* alpha-PtO2 in P-3m1: vdW-DF3-opt1 lowest zone-center optical phonon frequency (negative if imaginary) 503.1 cm^-1
* Mo2ZrS8 in P-3m1: r²SCAN+D3(BJ) density 3.232 g cm⁻³, average nearest-neighbor distance 2.200 angstrom, unit cell dimension a 7.219 angstrom, mean distance between the S site and its first-shell neighbors 2.182 angstrom